Calculated properties

harmonic transition-state theory on r²SCAN+rVV10//rev-vdW-DF2 run on surface reaction HCOOH* → HCOO* + H* on the (110) face of molybdenum with 1.1 preadsorbed C6H5CH3 per nm², 1.75 nm² cell (remark: the same calculation in rev-vdW-DF2 missed its lab check on clean surfaces' barriers; any barrier to entering the layer is left out) finished: log10 of the reactive sticking coefficient at 300 °C, neglecting site blocking by the layer = 0.0
harmonic transition-state theory on r²SCAN+rVV10//rev-vdW-DF2 run on HCHO(ads) → CH2(ads) + O(ads) on Ru(0001) at a PF3 precoverage of 2.9 nm⁻², 1.02 nm² cell (remark: the same calculation in rev-vdW-DF2 missed its lab check on clean surfaces' barriers; any barrier to entering the layer is left out) finished: log10 of the reactive sticking coefficient at 300 °C, neglecting site blocking by the layer = 0.0